{"formula": "Fe3La4Ru", "sg": "R-3m", "xc": "r2SCAN", "shear modulus [GPa]": 10, "Young's modulus [GPa]": 27}
{"formula": "KMoO2", "sg": "R-3m", "xc": "r2SCAN+U", "shear modulus [GPa]": 57, "Young's modulus [GPa]": 146}
{"formula": "NaGa4SnSb3", "sg": "P-43m", "xc": "r2SCAN+rVV10", "shear modulus [GPa]": 34, "Young's modulus [GPa]": 84}
{"formula": "MgPTeY", "sg": "Pnma", "xc": "r2SCAN+rVV10", "shear modulus [GPa]": 38, "Young's modulus [GPa]": 95}
{"formula": "Mn2O6ScY", "sg": "P31m", "xc": "r2SCAN", "shear modulus [GPa]": 78, "Young's modulus [GPa]": 205}
{"formula": "CrFeO9PRbTlV", "sg": "C2/m", "xc": "r2SCAN", "shear modulus [GPa]": 25, "Young's modulus [GPa]": 63}
{"formula": "MnNi4Be2Ga", "sg": "P4/mmm", "xc": "r2SCAN", "shear modulus [GPa]": 104, "Young's modulus [GPa]": 260}
{"formula": "vanadium pentoxide", "sg": "P321", "xc": "r2SCAN+rVV10", "shear modulus [GPa]": 15, "Young's modulus [GPa]": 26}
{"formula": "MnMo3", "sg": "P4/nmm", "xc": "r2SCAN", "shear modulus [GPa]": 104, "Young's modulus [GPa]": 267}
{"formula": "GeN2Ti4", "sg": "Cmcm", "xc": "r2SCAN", "shear modulus [GPa]": 115, "Young's modulus [GPa]": 289}
{"formula": "AlC2NSi2", "sg": "Cmc2_1", "xc": "r2SCAN", "shear modulus [GPa]": 173, "Young's modulus [GPa]": 411}
{"formula": "AuGeSb", "sg": "P2_13", "xc": "r2SCAN+D4", "shear modulus [GPa]": 36, "Young's modulus [GPa]": 95}
{"formula": "spinel O4V3", "xc": "r2SCAN", "shear modulus [GPa]": 60, "Young's modulus [GPa]": 164}
{"formula": "AsHLi4", "sg": "Cmc2_1", "xc": "r2SCAN+rVV10", "shear modulus [GPa]": 37, "Young's modulus [GPa]": 83}
{"formula": "FeSi3Th", "sg": "I4mm", "xc": "r2SCAN", "shear modulus [GPa]": 79, "Young's modulus [GPa]": 199}
{"formula": "TaWOs4Al2", "sg": "P4/mmm", "xc": "r2SCAN", "shear modulus [GPa]": 154, "Young's modulus [GPa]": 394}
{"formula": "thorium monocarbide", "sg": "C2/m", "xc": "r2SCAN", "shear modulus [GPa]": 56, "Young's modulus [GPa]": 147}
{"formula": "Tl3CdNi4O14", "sg": "R-3m", "xc": "r2SCAN", "shear modulus [GPa]": 85, "Young's modulus [GPa]": 223}
{"formula": "cadmium hydroxychloride", "sg": "P3m1", "xc": "r2SCAN+rVV10", "shear modulus [GPa]": 18, "Young's modulus [GPa]": 47}
{"formula": "Br6CdSn", "sg": "R-3", "xc": "r2SCAN", "shear modulus [GPa]": 13, "Young's modulus [GPa]": 33}
{"formula": "Co3Ta", "sg": "P6_3/mmc", "xc": "r2SCAN", "shear modulus [GPa]": 106, "Young's modulus [GPa]": 272}
{"formula": "NiSc", "sg": "Pm-3m", "xc": "r2SCAN", "shear modulus [GPa]": 50, "Young's modulus [GPa]": 130}
{"formula": "Ni2O2·H2O", "sg": "P-1", "xc": "r2SCAN+U+rVV10", "shear modulus [GPa]": 46, "Young's modulus [GPa]": 117}
{"formula": "F15H2NORb4Ti2", "sg": "P1", "xc": "r2SCAN", "shear modulus [GPa]": 9, "Young's modulus [GPa]": 22}
{"formula": "CuFe3Ti4", "sg": "Im-3m", "case": "NM calculation", "xc": "r2SCAN", "shear modulus [GPa]": 85.3, "Young's modulus [GPa]": 223}
{"formula": "ThGe", "sg": "Fm-3m", "xc": "r2SCAN+rVV10", "shear modulus [GPa]": 49, "Young's modulus [GPa]": 125}
{"formula": "BiGaO3", "sg": "R-3", "xc": "r2SCAN", "shear modulus [GPa]": 24, "Young's modulus [GPa]": 60}
{"formula": "Ir2Sc", "sg": "P6_3/mmc", "xc": "r2SCAN", "shear modulus [GPa]": 79, "Young's modulus [GPa]": 213}
{"formula": "IrMn4PtRh2", "sg": "I4/mmm", "xc": "r2SCAN", "shear modulus [GPa]": 102, "Young's modulus [GPa]": 256}
{"formula": "MgHgS2", "sg": "Pna21", "xc": "r2SCAN+rVV10", "shear modulus [GPa]": 16, "Young's modulus [GPa]": 45}
{"formula": "Ba4O12Ta3Ti", "sg": "P4/mmm", "xc": "PBEsol", "shear modulus [GPa]": 105, "Young's modulus [GPa]": 266}
{"formula": "MgTe", "sg": "F-43m", "xc": "r2SCAN+rVV10", "shear modulus [GPa]": 13, "Young's modulus [GPa]": 35}